Calculated properties

reaction cyclo[CH(CH(CH3)2)CH2CH2CH(CH3)CH2CH2]* → cyclo[C(CH(CH3)2)CH2CH2CH(CH3)CH2CH2]* + H* on Ru(0001); harmonic transition-state theory on RPBE//rev-vdW-DF2; log10 of the backward rate constant in s⁻¹ (300 °C, per site at unit coverages): 8.6; log10 of the reaction probability per collision from the gas (300 °C): -20.8
elementary step SiH₂OC(CH₃)(CHC(CH₃)(O))* → SiHOC(CH₃)(CHC(CH₃)(O))* + H* over the Rh(211) slab; harmonic transition-state theory on RPBE//rev-vdW-DF2 (remark: a bond is so stretched that an adsorbate may be little more than its pieces); log10 of the backward rate constant in s⁻¹ (300 °C, per site at unit coverages): 8.0
*SiBrI → *SiI + *Br on NbSi₂(101̄2) (Si-terminated); harmonic transition-state theory on optB88-vdW//rev-vdW-DF2 (remark: the same calculation in rev-vdW-DF2 missed its lab check on barriers; a pose with a barely broken bond is lower); log10 of the backward rate constant in s⁻¹ (300 °C, per site at unit coverages): 4.0
reaction Mo((CH3)3CN)* → Mo* + (CH3)3CN* on Mo(110) precovered with 10.7 O per nm², 1.12 nm² cell; harmonic transition-state theory on r²SCAN+rVV10//rev-vdW-DF2 (remark: the same calculation in rev-vdW-DF2 missed its lab check on clean surfaces' barriers; the layer has a lower arrangement that the search missed; the layer rearranges into a higher form than its reference, and a lower one may exist; no saddle, and the path may rise further); log10 of the backward rate constant in s⁻¹ (300 °C, per site at unit coverages): 6.0
dissociation of adsorbed O₂ into 2 O adatoms on the Si-terminated TaSi₂(101̄2) surface; harmonic transition-state theory on rev-vdW-DF2 (remark: this method missed its lab check on barriers; the surface itself rearranges; it probably has a faster way to split; no saddle, as the path falls straight to the products; a reactant or product has no intact minimum); log10 of the backward rate constant in s⁻¹ (300 °C, per site at unit coverages): -29.6
surface reaction SiI₄* → SiI₃* + I* on the Si-terminated IrSi(011) surface (axes b < a < c); harmonic transition-state theory on r²SCAN+rVV10//rev-vdW-DF2 (remark: the same calculation in rev-vdW-DF2 missed its lab check on barriers; it probably has a faster way to split; an earlier saddle may be higher; a reactant or product has no intact minimum); log10 of the backward rate constant in s⁻¹ (300 °C, per site at unit coverages): -3.8
the reaction CH2CHCC* → CHCHCC* + H* on Si-terminated PtSi(011) (axes b < a < c); harmonic transition-state theory on optB88-vdW//rev-vdW-DF2 (remark: the same calculation in rev-vdW-DF2 missed its lab check on barriers); log10 of the backward rate constant in s⁻¹ (300 °C, per site at unit coverages): 0.7
scission of C₂H₆* into C₂H₅* and H* on γ-TiAl(110) terminated by Al; harmonic transition-state theory on rev-vdW-DF2 (remark: this method missed its lab check on barriers; a lower minimum than the products' lies just after the saddle); log10 of the backward rate constant in s⁻¹ (300 °C, per site at unit coverages): 1.9
SiClF(ads) → SiF(ads) + Cl(ads) on Ti₅Si₃(0001) with mixed Si/Ti termination; harmonic transition-state theory on RPBE//rev-vdW-DF2 (remark: its magnetic state may differ from rev-vdW-DF2's; the program warned about an electronic state; the barrier may be too low, as DFT didn't follow the whole path); log10 of the backward rate constant in s⁻¹ (300 °C, per site at unit coverages): 2.8
reaction cyclo[C(CCH)CCHCHCH]* → cyclo[C(C)CCHCHCH]* + CH* on Ni/Si-terminated NiSi(111); harmonic transition-state theory on rev-vdW-DF2 (remark: this method missed its lab check on barriers; the surface itself rearranges; a much lower path may exist); log10 of the backward rate constant in s⁻¹ (300 °C, per site at unit coverages): -0.9
*SiH₃I → *SiH₃ + *I on NiSi₂(111) (Si-terminated); harmonic transition-state theory on RPBE//rev-vdW-DF2; log10 of the backward rate constant in s⁻¹ (300 °C, per site at unit coverages): 0.1; log10 of the reaction probability per collision from the gas (300 °C): -9.6
elementary step AlH(CH₃)₂Cl(ads) + Cu(ads) → Al(CH₃)₂Cl(ads) + CuH(ads) on θ-CuAl₂(001) with Al termination; harmonic transition-state theory on rev-vdW-DF2 (remark: this method missed its lab check on barriers); log10 of the backward rate constant in s⁻¹ (300 °C, per site at unit coverages): 8.9
reaction Sc(Cp)* → Sc(cyclo[CCHCHCHCH])* + H* on Al/Sc-terminated Al3Sc(111) precovered with 13.8 Al per nm², 1.16 nm² cell; harmonic transition-state theory on RPBE//rev-vdW-DF2 (remark: the surface itself rearranges); log10 of the backward rate constant in s⁻¹ (300 °C, per site at unit coverages): 1.7
decomposition of surface-bound Ta(C₂H₅)Cl₄ to surface-bound TaCl₄ and C₂H₅ on aluminum-terminated Al₃Ta(110); harmonic transition-state theory on r²SCAN+rVV10//rev-vdW-DF2 (remark: the same calculation in rev-vdW-DF2 missed its lab check on barriers; the program warned about an electronic state); log10 of the backward rate constant in s⁻¹ (300 °C, per site at unit coverages): -0.2
Zn(C₂H₅)₂* fragmentation step giving Zn(C₂H₅)* + C₂H₅* on an Co(0001) slab; harmonic transition-state theory on rev-vdW-DF2 (remark: this method missed its lab check on barriers; it probably has a faster way to split; no saddle, as the path falls straight to the products; a reactant or product has no intact minimum); log10 of the backward rate constant in s⁻¹ (300 °C, per site at unit coverages): 6.0
Al(CH₃)Cl* fragmentation step giving AlCl* + CH₃* on an W(110) slab; harmonic transition-state theory on rev-vdW-DF2 (remark: this method missed its lab check on barriers; the barrier may be far too high, as the path may not begin at the reactant's lowest pose); log10 of the backward rate constant in s⁻¹ (300 °C, per site at unit coverages): 5.4
surface reaction Al(CH₃)₂Cl(ads) + TiI₄(ads) → Al(CH₃)₂ClI(ads) + TiI₃(ads) on Al-terminated Al₃Ti(110); harmonic transition-state theory on RPBE//rev-vdW-DF2 (remark: close to its periodic image, so may depend on the cell's size; only an estimate, as no saddle converged); log10 of the backward rate constant in s⁻¹ (300 °C, per site at unit coverages): 4.9
SiI₂OCH(CH₃)₂* → CH₃CH(CH₃)O* + SiI₂* on the Si-terminated C49-TiSi₂(021) surface (a < c < b); harmonic transition-state theory on rev-vdW-DF2 (remark: this method missed its lab check on barriers; an adsorbate has partly split); log10 of the backward rate constant in s⁻¹ (300 °C, per site at unit coverages): 4.7
AlHCl* → AlH* + Cl* on Ir(111); harmonic transition-state theory on r²SCAN+rVV10//rev-vdW-DF2 (remark: the same calculation in rev-vdW-DF2 missed its lab check on barriers; the barrier may be far too high, as the path may not begin at the reactant's lowest pose); log10 of the backward rate constant in s⁻¹ (300 °C, per site at unit coverages): 9.7
NiCl₂* + Si* → NiCl* + SiCl* on δ-Ni₂Si(100) (Ni termination, b < a < c); harmonic transition-state theory on r²SCAN+rVV10//rev-vdW-DF2 (remark: the same calculation in rev-vdW-DF2 missed its lab check on barriers; the saddle is only one stage's, and another may be higher; DFT didn't follow the whole path); log10 of the backward rate constant in s⁻¹ (300 °C, per site at unit coverages): 10.4
the reaction Si3H8* → SiH3SiH2SiH2* + H* on Si-terminated ZrSi2(021) (axes c < a < b); harmonic transition-state theory on RPBE//rev-vdW-DF2; log10 of the backward rate constant in s⁻¹ (300 °C, per site at unit coverages): 0.2; log10 of the reaction probability per collision from the gas (300 °C): -10.2
the reaction WBr5* → WBr4* + Br* on Si-terminated tetragonal WSi2(112); harmonic transition-state theory on r²SCAN+rVV10//rev-vdW-DF2 (remark: the same calculation in rev-vdW-DF2 missed its lab check on barriers; the surface itself rearranges; the barrier may be too low, as DFT didn't follow the whole path); log10 of the backward rate constant in s⁻¹ (300 °C, per site at unit coverages): 7.2
elementary step Al(CH₃CH(CH₂)CH₃)3* + IrCl(CO)₃* → Al(CH₃CH(CH₂)CH₃)3Cl* + Ir(CO)₃* on IrAl(110) with mixed Al/Ir termination; harmonic transition-state theory on optB88-vdW//rev-vdW-DF2 (remark: the same calculation in rev-vdW-DF2 missed its lab check on barriers; a bond is so stretched that an adsorbate may be little more than its pieces; only an estimate, as no saddle converged); log10 of the backward rate constant in s⁻¹ (300 °C, per site at unit coverages): 6.7
AlClI₃(ads) → AlI₃(ads) + Cl(ads) on NiAl(110) with mixed Al/Ni termination; harmonic transition-state theory on rev-vdW-DF2 (remark: this method missed its lab check on barriers; no saddle was found on the path); log10 of the backward rate constant in s⁻¹ (300 °C, per site at unit coverages): 11.2
Al(CH₃)₂I* fragmentation step giving Al(CH₃)I* + CH₃* on an Cu(111) slab; harmonic transition-state theory on RPBE//rev-vdW-DF2 (remark: a bond is so stretched that an adsorbate may be little more than its pieces); log10 of the backward rate constant in s⁻¹ (300 °C, per site at unit coverages): 10.2
the reaction MoO2Cl2* + SiI3* → MoO2Cl* + SiClI3* on Si-terminated tetragonal MoSi2(112); harmonic transition-state theory on optB88-vdW//rev-vdW-DF2 (remark: the same calculation in rev-vdW-DF2 missed its lab check on barriers; the surface itself rearranges; an adsorbate has partly split; close to its periodic image, so may depend on the cell's size; only an estimate, as no saddle converged); log10 of the backward rate constant in s⁻¹ (300 °C, per site at unit coverages): -4.1
*SiBr₄ → *SiBr₃ + *Br on Mo₃Si(110) (Si-terminated); harmonic transition-state theory on RPBE//rev-vdW-DF2 (remark: DFT didn't follow the whole path); log10 of the backward rate constant in s⁻¹ (300 °C, per site at unit coverages): -1.2; log10 of the reaction probability per collision from the gas (300 °C): -9.7
elementary reaction SiH₃SiH₂* → SiH₃* + SiH₂* on the Sc–Si termination of ScSi(010) (indices for a cell with c < a < b); harmonic transition-state theory on RPBE//rev-vdW-DF2 (remark: the program warned about an electronic state); log10 of the backward rate constant in s⁻¹ (300 °C, per site at unit coverages): 3.9
*MoCl₅ → *MoCl₄ + *Cl on Mo₅Si₃(110) (Si-terminated); harmonic transition-state theory on r²SCAN+rVV10//rev-vdW-DF2 (remark: the same calculation in rev-vdW-DF2 missed its lab check on barriers; a bond is so stretched that an adsorbate may be little more than its pieces; it probably has a faster way to split); log10 of the backward rate constant in s⁻¹ (300 °C, per site at unit coverages): 1.1
decomposition of adsorbed Ti(NH₂)(HI)I₂ to adsorbed Ti(NH₂)I₂ and adsorbed HI on N/Ti-terminated TiN(100); harmonic transition-state theory on rev-vdW-DF2 (remark: this method missed its lab check on barriers; the path may not begin at the reactant's pose); log10 of the backward rate constant in s⁻¹ (300 °C, per site at unit coverages): 11.8
surface reaction Al(CH₃)₃Cl(ads) + RuCl₃(ads) → Al(CH₃)₂Cl(ads) + Ru(CH₃)Cl₃(ads) on Al-terminated RuAl(100); harmonic transition-state theory on rev-vdW-DF2 (remark: this method missed its lab check on barriers; close to its periodic image, so may depend on the cell's size; the barrier may be far too high, as the path may not begin at the reactant's lowest pose; only an estimate, as no saddle converged); log10 of the backward rate constant in s⁻¹ (300 °C, per site at unit coverages): -1.4
the reaction Al(CH3CH(CH2)CH3)3Cl* + Rh(CO)2* → Al(CH3CH(CH2)CH3)2Cl* + Rh(CH3CH(CH2)CH3)(CO)2* on Al/Rh-terminated RhAl(110); harmonic transition-state theory on rev-vdW-DF2 (remark: this method missed its lab check on barriers; an adsorbate has partly split); log10 of the backward rate constant in s⁻¹ (300 °C, per site at unit coverages): 0.1